DFT results

Crystal & Space group & Theory & KR (300 K, MLIP) [GPa] \\
\hline
rhombohedral CuNdO2 & R-3m & PET-OMat, Reuss's bound at 300 K (on a structure that the potential relaxed and DFT didn't) & 103 \\
hexagonal AgBaP & P63/mmc & a learned potential, Reuss's bound at 300 K, on a structure that the potential relaxed and DFT didn't & 55.1 \\
tetragonal MgBF4I & P42/ncm & a learned potential, Reuss's bound at 300 K, on a structure that the potential relaxed and DFT didn't & 31.9 \\
rhombohedral ordered BSe0.5S0.5 & R-3m & a learned potential, Reuss's bound at 300 K, on a structure that the potential relaxed and DFT didn't & 28.2 \\
orthorhombic Al2MgLa & Cmcm & a learned potential, Reuss's bound at 300 K, on a structure that the potential relaxed and DFT didn't & 57.4 \\